hydroxylated wz-ZnO(0001) (5.6 μ-OH nm⁻²), surface Zn atom (bonded to 3 O, and to Br of the adsorbate; 1.1 Å below the adsorbate-free surface's top heavy atom; one of 2 alike) beside the adsorbed product of the step O-H* + SnBr4 → O-SnBr3* + HBr, surface coverage 0.92 nm⁻²; r2SCAN+rVV10 (remark: the slab has an unscreened polarization field; the product may have lower forms); d_min(Zn–O) 1.98 Å; maximum Zn–O bond length 2.06 Å; zinc–bromine bond distance to the adsorbate 2.64 Å